Simulation summary

Task: estimate the HISS result for S on As's site near the interface of Al2O3 on As-terminated In0.5Ga0.5As(001) (4.0 Å into the In0.5Ga0.5As from interface 1, the upper As-terminated (001) face of In0.5Ga0.5As against Al2O3) (remark: one site in one model; one charge is only metastable; the same calculation in HSE06 missed its lab check).
Answer: (+1/0) charge transition level above the VBM of In0.5Ga0.5As 1.09 eV, (+1/-1) charge transition level above the VBM of In0.5Ga0.5As 1.09 eV and (0/-1) charge transition level above the VBM of In0.5Ga0.5As 1.08 eV